When one H2 molecule on free-standing graphene with a divacancy whose 4 rim atoms each carry one H (in its physisorption well) is calculated with r2SCAN+rVV10, the hydrogen-hydrogen bond length in the molecule is 0.744 Å, the maximum displacement d_max of any atom in the sheet is 0.01 Å and the total spin moment M_s is 0.00 Bohr magnetons.